Calculated properties

With PET-MAD, we obtain for the (100) surface of LuNi3Ru3P4 [Pm] a transition-state energy for splitting CO by a learned potential, which relaxed the structures of 1.42 eV, an adsorption energy of whole CO by a learned potential, which relaxed the structures of -1.92 eV and an energy of CO's fragments side by side by a learned potential, which relaxed the structures of 0.56 eV.